Computed values

According to DFT-HSE06, TiSi₂₉N₄₀ (No. 6) has a calculated band gap of 4.01 eV. At the GW (G0W0@r²SCAN) level, Ca₃VN₃ (calcium vanadium nitride) (No. 63) shows a calculated band gap of 1.68 eV. According to DFT-HSE06, Sr₂MgUO₆ (strontium magnesium uranium oxide) (No. 14) has a calculated band gap of 4.04 eV. According to DFT-HSE06, Ga₈O₅(BO₄)(BO₃)₃ (No. 8) has a calculated band gap of 4.82 eV. Experimentally, Ga8O5(BO4)(BO3)3 (C2/m) has a band gap of 4.46 eV (powder, sol-gel synthesis). According to DFT-HSE06, Ti4CuN2 (R-3m) has a calculated band gap of 0.00 eV. At the DFT-HSE06 level, Mg₂CdTeO₆ (No. 146) shows a calculated band gap of 3.79 eV. At the DFT-HSE06 level, RbGd₂Se₆ (rubidium gadolinium selenide) (No. 71) shows a calculated band gap of 0.00 eV. According to DFT-HSE06, AgVAs2Se6 (P1) has a calculated band gap of 1.43 eV. According to an optimally tuned hybrid with spin-orbit coupling, Cu₂MgGeSe₄ (No. 31) has a calculated band gap of 1.40 eV. At the r²SCAN+rVV10 level, C₂H₄O₂N₂ (No. 14) shows a calculated band gap of 2.43 eV. At the DFT-HSE06 level, HgAlSbTe (No. 160) shows a calculated band gap of 0.96 eV. At the DD-RSH-CAM with spin-orbit coupling level, Bi₂Ge₃O₉ (No. 176) shows a calculated band gap of 5.76 eV.